Calculated properties

According to r²SCAN, the tetragonal AlZrHf2 (101) surface [P4/mmm, #123] (terminated by half a plane of HfAl over HfZr) has a surface energy of 2.1 J m-2.

At the r²SCAN level, the orthorhombic Zn2Lu (101) surface [Imma, #74] (terminated by 2 Zn over Lu) shows a surface energy of 1.6 J m-2.

According to r²SCAN, the (110) surface of Y2MgFeC [P4/mmm] (ending in half a plane of Y over MgFeC) has a surface energy of 1.4 J m-2.

According to r2SCAN+rVV10, the monoclinic Cs3NaPt2(CN)8·3H2O (010) surface [C2/c, #15] (terminated by Cs (out of CsH2) over Pt2C8N6, 2 N, 2 H (out of CsH2) and 4 H) has a surface energy of 0.2 J m-2.